We ran PBEsol on LaHfRh₂ (No. 123) and found that its formation energy is -0.7 eV/atom.

When Nb₆MoW₃ (No. 38) is calculated with PET-MAD-S 1.6 (machine-learned potential) (remark: without LO-TO splitting), the highest-frequency Γ mode without LO–TO splitting is 208 cm⁻¹.

When ZnCd2Se3 (P3m1) (-3% uniaxial strain along [0001]) is calculated with Stillinger-Weber (force field), the lowest Γ-point phonon frequency excluding acoustic modes (imaginary reported as negative) is 34.91 cm⁻¹.

When CuAg (No. 227) is calculated with PBEsol, the bulk modulus is 137 GPa.

When Ba2IrO4 (I4/mmm) is calculated with HSE06, the D(E) averaged from about 0.2 eV below to about 0.2 eV above EF is 0.394 states/eV per atom.

When AgBrCl (No. 11) (uniaxial [010] strain of +2%) is calculated with rVV10, the average volume per atom is 26 Å3/atom.

When Zn₄Sb₂IBr (No. 82) (using the Zn₄As₂IBr cell parameters) is calculated with r2SCAN, the static εr is 11.

We ran PBEsol on Na₄BaP₂ (No. 166) (remark: without LO-TO splitting) and found that its highest-frequency Γ mode without LO–TO splitting is 245 cm⁻¹.

We ran PET-MAD-S 1.6 (machine-learned potential) on IrRhZnSn (F-43m) and found that its polycrystalline shear modulus in the Voigt-Reuss-Hill approximation is 52.65 GPa, its polycrystalline Young's modulus (Hill) is 143.5 GPa, its elastic constant C11 is 213.1 GPa, its elastic constant C12 is 155.6 GPa, its elastic constant C44 is 78.92 GPa and its Poisson's ratio (Voigt–Reuss–Hill average) is 0.363.

We ran r2SCAN on Fr₂AgAsCl₆ (No. 225) and found that its direction-averaged hole mass mh (harmonic mean) is 0.428 m_0.

When MoCl₆ (No. 162) is calculated with HSE06+D3, the lowest Γ-point phonon frequency excluding acoustic modes (imaginary reported as negative) is 44.98 cm⁻¹.

When MgZn4S4Se (Imm2) is calculated with r2SCAN, the CBM effective mass is 0.20 m_0.

We ran r2SCAN on HfTiNbIn (No. 99) and found that its formation energy is -0.2 eV/atom.

When SnSb2Se2Te2 (R3m) is calculated with rVV10 (remark: without LO-TO splitting), the highest-frequency Γ mode without LO–TO splitting is 167 cm⁻¹.

We ran PBEsol on InTlAl₃Sb₅ (No. 44) and found that its lowest Γ-point phonon frequency excluding acoustic modes (imaginary reported as negative) is 26.88 cm⁻¹.

When InGa3PAs3 (R3m) (+3% uniaxial strain along [1-100]) is calculated with GFN1-xTB (tight binding) (remark: without LO-TO splitting), the highest-frequency Γ mode without LO–TO splitting is 336 cm⁻¹.

We ran PBEsol on Ga₂AlNP₂ (No. 119) ((001)-plane biaxial strain: -2.4%) and found that its theoretical bandgap is 0.4 eV.

When TiPtCu₂ (No. 123) is calculated with PBEsol, the elastic constant C13 is 155.7 GPa, the elastic constant C33 is 206.7 GPa, the elastic constant C44 is 43.39 GPa, the Drude plasma energy ħω_p averaged over directions is 4.572 eV, the Drude plasma frequency for light polarized in the basal plane is 4.849 eV and the unscreened plasma frequency along c is 3.958 eV.

When SnCGe₂ (No. 115) is calculated with r2SCAN (remark: doubtful: it includes the strain energy of another functional's geometry), the formation energy is 0.7 eV/atom.

We ran optB88-vdW on Ca₃In₂Al (No. 123) and found that its D(E) averaged from about 0.2 eV below to about 0.2 eV above EF is 0.503 states/eV per atom.

We ran OFR2 on TiCoAgCu (No. 99) and found that its theoretical bandgap is 0.0 eV.

When HfZrTa₂N₂ (No. 74) is calculated with PBEsol, the bulk modulus is 235 GPa.

When PtTiNb₂S₈ (No. 156) ((0001)-plane biaxial strain: +2.4%) is calculated with HSE12s+SOC, the D(E) averaged from about 0.4 eV below to about 0.4 eV above EF is 0.338 states/eV per atom.

When SnSc₄Te₇ (No. 164) is calculated with HISS, the theoretical Eg^dir is 1.580 eV.